DFT results

Within r²SCAN, Co2Ga3Ir (P4/mmm, No. 123) is found to have a density of states within about 0.4 eV of the Fermi level of 0.342 states/eV per atom, a spin polarisation near the Fermi level of 23.00 % and a largest spin moment on one atom of 0.670 μB.
A substitutional Te impurity at the Se site (Te(Se)) in SSeTi (P3m1, No. 156) (1/9 substitution) was studied in LDA, where its density of states within about 0.4 eV of the Fermi level equals 0.311 states/eV per atom.
The neutral C vacancy (V(C)) (site 5 of 8) in C8Hf2Nb3Ta3 (P1, No. 1) (supercell size: 32 atoms) was studied in r²SCAN, where its density of states within about 0.4 eV of the Fermi level equals 0.296 states/eV per atom.
A substitutional Cl impurity at the S site (Cl(S)) (next to 3 Mo) in MoS2Se2Ta (P3m1, No. 156) (biaxial ε∥ = -1.5% on (0001), 12.5% Cl) was studied in PBE+D3(BJ) (remark: doubtful: the average over energy may be far from the value at the Fermi level itself, and can even change the other way), where its density of states within about 0.4 eV of the Fermi level equals 0.434 states/eV per atom.
A substitutional Hg impurity at the Al site (Hg(Al)) (site 4 of 5) in Al10MoTi (P312, No. 149) (1/30 substitution) was studied in PBE (remark: doubtful), where its density of states within about 0.4 eV of the Fermi level equals 0.520 states/eV per atom.
Within PBE, the neutral Ta vacancy (V(Ta)) (12-fold site) in As4Ta5 (I4/m, No. 87) (supercell size: 27 atoms) is found to have a density of states within about 0.4 eV of the Fermi level of 0.435 states/eV per atom.
Within PBE, the neutral Ni vacancy (V(Ni)) in CuNiTi (I4mm, No. 107) (supercell size: 27 atoms) is found to have a density of states within about 0.4 eV of the Fermi level of 0.567 states/eV per atom.
Cd substituting for Ag (site 1 of 3) in Ag3Cu3Sn2 (Pm) (16.7% Cd) was studied in PBE+D3(BJ), where its density of states within about 0.4 eV of the Fermi level equals 0.244 states/eV per atom.
Within AM05, B4NbTi (P6/mmm, No. 191) is found to have a density of states within about 0.4 eV of the Fermi level of 0.257 states/eV per atom.
Nb5VSn2 (P-4m2) was studied in AM05 (remark: doubtful), where its density of states within about 0.4 eV of the Fermi level equals 1.103 states/eV per atom.
Within PBEsol, Bi3SbV6 (R3m, No. 160) is found to have a density of states within about 0.4 eV of the Fermi level of 0.944 states/eV per atom and an energy of mixing from V3Sb2 and V3Bi2 in the R-3m structure of 13.31 meV/atom.
AlHf3N (Cmcm, No. 63) was studied in PBEsol, where its density of states within about 0.4 eV of the Fermi level equals 0.502 states/eV per atom.